DFT results

formula  symmetry  theory  ε_misfit on Ni(001) (best match with symmetry retained) [%]  minimal coincident interface area (MCIA) with Ni(001) at 2% tolerance [Å²]  ε_misfit for the best simple lattice match to Ni(001) without symmetry breaking [%]  misfit strain for the best simple lattice match to Ni(001) [%]
tetragonal Ba₂YMn₃O₈  P4/mmm, no. 123  r2SCAN  11.1  30  11.1  11.1
Sr2TcO4  I4/mmm  r2SCAN  11.4  30  11.4  11.4
tetragonal Be₃Co₂S₅  I4̄m2, no. 119  r2SCAN  1.1  12  1.1  1.1